First-principles data

Si0.59375Ge0.40625/Si0.96875Sn0.03125 heterojunction on a (001) Ge substrate | HSE06 with spin–orbit coupling | electron barrier from the first layer into the second -0.265 eV | hole barrier from the first layer into the second 0.151 eV | calculated first layer's gap 0.614 eV | calculated second layer's gap 0.500 eV
β-In0.25Ga1.75O3/β-AlIn0.5Ga0.5O3 heterojunction on a (−201) β-In0.25Ga1.75O3 substrate | a dielectric-dependent hybrid with spin–orbit coupling | electron barrier from the first layer into the second 0.375 eV | calculated first layer's gap 4.757 eV | calculated second layer's gap 5.123 eV
InAs0.75Sb0.25/InAs heterojunction on a (001) AlSb substrate | HSE06 with spin–orbit coupling | electron barrier from the first layer into the second -0.066 eV | hole barrier from the first layer into the second 0.186 eV | calculated first layer's gap 0.056 eV | calculated second layer's gap 0.175 eV
GaAs/In0.1875Al0.8125P heterojunction on a (001) GaP0.75Sb0.25 substrate | HSE06 with spin–orbit coupling | electron barrier from the first layer into the second -0.190 eV | hole barrier from the first layer into the second 0.963 eV | calculated first layer's gap 1.355 eV | calculated second layer's gap 2.127 eV
β-Al0.75Ga1.25O3/β-Al0.5Ga1.5O3 heterojunction on a (−201) β-Al0.75Ga1.25O3 substrate | a dielectric-dependent hybrid with spin–orbit coupling | electron barrier from the first layer into the second -0.247 eV | calculated first layer's gap 5.946 eV | calculated second layer's gap 5.610 eV
AlP0.4375Sb0.5625/GaP0.4375Sb0.5625 heterojunction on a (001) In0.625Al0.375P substrate | HSE06 with spin–orbit coupling | electron barrier from the first layer into the second 0.305 eV | hole barrier from the first layer into the second -0.391 eV | calculated first layer's gap 1.259 eV | calculated second layer's gap 1.173 eV
AlP/Al0.3125Ga0.6875P heterojunction on a (001) GaP substrate | HSE06 with spin–orbit coupling | electron barrier from the first layer into the second 0.427 eV | hole barrier from the first layer into the second -0.414 eV | calculated first layer's gap 2.204 eV | calculated second layer's gap 2.218 eV
NaTa0.75Sb0.25O3/KTa0.75Sb0.25O3 heterojunction on a (001) KTa0.75Sb0.25O3 substrate | a dielectric-dependent hybrid with spin–orbit coupling (remark: this method failed a lab check: barrier for electrons) | electron barrier from the first layer into the second -0.239 eV
KTaO3/SrZrO3 on SrZrO3(001) | a dielectric-dependent hybrid with spin–orbit coupling (remark: this method failed a lab check: barrier for electrons) | electron barrier from the first layer into the second 1.844 eV
Sr0.5Pb0.5SnO3/Ba0.5Sr0.5Hf0.75Ti0.25O3 heterojunction on a (001) Sr0.5Pb0.5SnO3 substrate | a dielectric-dependent hybrid with spin–orbit coupling (remark: this method failed a lab check: barrier for electrons) | electron barrier from the first layer into the second 0.684 eV
In0.375Al0.5625Ga0.0625As/In0.9375Ga0.0625As0.375P0.625 heterojunction on a (001) InP substrate | HSE06 with spin–orbit coupling | electron barrier from the first layer into the second -0.478 eV | hole barrier from the first layer into the second -0.031 eV | calculated first layer's gap 1.480 eV | calculated second layer's gap 0.971 eV
Ba0.5Pb0.5ZrO3/SrZrO3 on PbHfO3(001) | a dielectric-dependent hybrid with spin–orbit coupling (remark: this method failed a lab check: barrier for electrons) | electron barrier from the first layer into the second 0.645 eV
Ca0.5Pb0.5ZrO3/SrZr0.75Sn0.25O3 heterojunction on a (001) Ca0.5Pb0.5ZrO3 substrate | a dielectric-dependent hybrid with spin–orbit coupling (remark: this method failed a lab check: barrier for electrons) | electron barrier from the first layer into the second 0.431 eV
Zn0.375Mg0.625S0.1875Te0.8125/ZnTe heterojunction on a (001) ZnTe substrate | HSE06 with spin–orbit coupling | electron barrier from the first layer into the second 0.217 eV | hole barrier from the first layer into the second -0.543 eV | calculated first layer's gap 2.315 eV | calculated second layer's gap 1.989 eV
β-AlIn0.25Ga0.75O3/β-Al1.5In0.5O3 heterojunction on a (001) β-Ga2O3 substrate | a dielectric-dependent hybrid with spin–orbit coupling | electron barrier from the first layer into the second 0.243 eV | calculated first layer's gap 5.706 eV | calculated second layer's gap 6.107 eV
In0.3125Ga0.6875As/In0.25Al0.3125Ga0.4375As heterojunction on a (001) GaAs0.8125Sb0.1875 substrate | HSE06 with spin–orbit coupling | electron barrier from the first layer into the second 0.379 eV | hole barrier from the first layer into the second 0.182 eV | calculated first layer's gap 0.827 eV | calculated second layer's gap 1.387 eV